1. reaction Pt(CH3)2(cod)(g) + 45/2 O3(g) → Pt(s) + 10 CO2(g) + 13/2 H2(g) + 45/2 O2(g) + 5/2 H2O(g), cod: 1,5-cyclooctadiene: ωB97M(2) with measured sublimation enthalpies (remark: the same calculation in ωB97M-V missed its lab check) 298 K reaction enthalpy -89.03 eV